Calculated properties

crystal	symmetry	system	method	remark	result
PoYb	Fm-3m	holes	HSE06 + spin-orbit coupling	-	peak τ-scaled power factor σS²/τ at room temperature 3.4 ×10¹⁰ W/(m K² s); peak τ-scaled power factor σS²/τ at 600 K 8.8 ×10¹⁰ W/(m K² s)
AsLi	P2<sub>1</sub>/c	electrons	r²SCAN + spin-orbit coupling	The undoped crystal's own electrons and holes change the coefficient by 10 μV/K or more up to 10¹⁸ per cm³ at 600 K and up to 10¹⁹ at 900 K, and the second set's often at heavier doping and lower temperature too. Those values hang on the gap, and on giving electrons and holes the same relaxation time. r2SCAN usually makes a gap too narrow. HSE06 gives these bands a gap of 0.98 eV	maximum power factor per unit relaxation time (PF/τ) for Seebeck magnitudes ≥ 100 μV/K at 600 K 22 ×10¹⁰ W/(m K² s)